Computed values

With vdW-DF-cx, we obtain for HfTa₂C₂Si [P3̄m1] (under an applied pressure of 10 GPa) an average volume per atom of 12.9 Å³/atom.
With SevenNet-0 (machine-learned potential), we obtain for ordered Sn₀.₄Ge₀.₃Si₀.₃ [R3m] ([112̄0], [0001] shear strain component = +3.6%) a strain energy per atom of 0.927 meV per atom and a shear stress component of 0.336 GPa.
With LAK, we obtain for PdNi₃ [R3̄m] (FM ordering) (remark: doubtful: it includes the strain energy of another functional's geometry) a formation energy from the elements of 0.06 eV/atom.
Calculations on HfGeO₄ [Pc] (constrained to the HfZrO₄ lattice) with r²SCAN yield a calculated band gap of 3.49 eV.